RPBE run on Cu substituting for Ni at the Σ9 (221)[1-10] symmetric tilt grain boundary in CsCl-type NiAl, 1.35 solute atoms per nm² (remark: not checked against measurements; a lower structure may exist) finished: segregation energy from the same sort of site in bulk NiAl (negative if bound) at the most stable site = -0.32 eV